Simulation summary

Crystal  System  Method  Remark  Result
a-HfO2 slab with 6.7 surface OH per nm²  reaction O-H* + Hf(NO3)4 → O-Hf(NO3)3* + HNO3 at a full inhibitor layer of butanethiol (bound by BuSH + OH* → C4H9S* + H2O; 3.3 per nm²), less one molecule per cell,, supercell area 1.19 nm², p_gas = 10 Pa  transition-state theory on ωB97M-V//r2SCAN+rVV10  not checked against measurements; a higher saddle may lie on the way; an unconfirmed saddle; one patch of a glass that a learned potential made; with estimated vibrations  log10(r_net / s⁻¹) per site at 150 °C, competing reactions neglected 2.7; log10(r_net / s⁻¹) per site at 250 °C, competing reactions neglected 4.0; log10(r_net / s⁻¹) per site at 350 °C, competing reactions neglected 4.0
amorphous SiO2 at 4.1 OH·nm⁻² bearing the O-Co(C5H5)* species left when Cp2Co reacts with O-H* and gives off C5H6  reaction Co(C5H5)* + H2 → CoH(C5H5)* + H* (with that H on an atom that held the fragment), supercell area 1.45 nm², p_gas = 10 Pa  transition-state theory on r2SCAN+rVV10  not checked against measurements; a spin crossing wasn't calculated; an unconfirmed saddle; one patch of a glass that a learned potential made; the precursor's own reaction is doubtful; the product can fall back, so it assumes a further step that takes 1 s; the slab has a lower form; with estimated vibrations  log10(r_net / s⁻¹) per site at 150 °C, competing reactions neglected -17.2; log10(r_net / s⁻¹) per site at 250 °C, competing reactions neglected -16.3; log10(r_net / s⁻¹) per site at 350 °C, competing reactions neglected -15.7; log10(r_net / s⁻¹) per site at 450 °C, competing reactions neglected -15.4
bare Ru(0001) surface  reaction [C5H14NSi]* + HfCp2Me2 → Me* + [C5H14NSi]Hf(C5H5)2Me* (HfCp2Me2 = bis(cyclopentadienyl)dimethylhafnium) at a full inhibitor layer of (dimethylamino)trimethylsilane (bound by SiMe3(NMe2) → SiC5H14N* + ½ H2; 1.9 per nm²), less one molecule per cell,, supercell area 1.57 nm², p_gas = 10 Pa  transition-state theory on r2SCAN+rVV10  not checked against measurements; from a constrained structure, not a true saddle; with estimated vibrations  log10(r_net / s⁻¹) per site at 150 °C, competing reactions neglected -20.1; log10(r_net / s⁻¹) per site at 250 °C, competing reactions neglected -13.7; log10(r_net / s⁻¹) per site at 350 °C, competing reactions neglected -11.0
bare W(110) surface  reaction MoCl5 → MoCl4* + Cl* at a full inhibitor layer of acetone (bound by acetone → C3H5O* + ½ H2; 4.7 per nm²), supercell area 1.48 nm², p_gas = 10 Pa  transition-state theory on rev-vdW-DF2//r2SCAN+rVV10  not checked against measurements; a product has no bond to the surface, and might desorb; an unconfirmed saddle; each molecule is taken to wait as the bound ion; the adsorbed precursor is ionized, so this holds only at about one per cell; the inhibitors move aside, over an unknown barrier; the product can fall back, so it assumes a further step that takes 1 s; with estimated vibrations  log10(r_net / s⁻¹) per site at 250 °C, competing reactions neglected -4.3; log10(r_net / s⁻¹) per site at 400 °C, competing reactions neglected -5.8; log10(r_net / s⁻¹) per site at 550 °C, competing reactions neglected -7.3
bare TiN(100)  reaction Ru(EtCp)2 → C14H17Ru* + H* (by C-H scission, on the surface's metal atoms; Ru(EtCp)2 = bis(ethylcyclopentadienyl)ruthenium) at a full inhibitor layer of p-toluidine (bound by toluidine → C7H8N* + ½ H2; 5.6 per nm²), 1.78 nm² cell, gas at 10 Pa  transition-state theory on rev-vdW-DF2//r2SCAN+rVV10  not checked against measurements; a surface atom is drawn up, over an unknown barrier; from a constrained structure, not a true saddle; its electronic state is in doubt; the final products' energy is unknown; with estimated vibrations  log10(r_net / s⁻¹) per site at 150 °C, competing reactions neglected -80.4; log10(r_net / s⁻¹) per site at 250 °C, competing reactions neglected -65.2; log10(r_net / s⁻¹) per site at 350 °C, competing reactions neglected -54.9